a 4-atom Ni cluster on bare TiN(100), lowest flat-lying form
functional: r2SCAN+rVV10
minimum Ni-Ni interatomic distance in the cluster: 2.36 angstrom
shortest bond length to surface N: 1.78 angstrom
cluster net charge from Bader analysis: -0.39 e
cluster net spin magnetic moment from Hirshfeld analysis: 0.0 Bohr magnetons
adhesion energy relative to the free cluster frozen in its supported geometry (positive = bound): 7.27 eV